DFT results

| crystal | symmetry | system | theory | remark | vertical emission energy for radiative capture of an electron by the defect in charge state 0 [eV] | vertical optical ionization energy, electron to the conduction band, initial charge state -1 [eV] |
|---|---|---|---|---|---|---|
| monoclinic HfO2 | P21/c | interstitial N, net spin 1 μB at charge 0 and 0 μB at charge -1 | HISS | such values missed their lab check | 1.46 | 5.09 |